Bi3CuO6 (space group P2/m), (110) facet, d_slab = 9.5 Å by HSE06 hybrid DFT -> VBM depth below vacuum 5.98 eV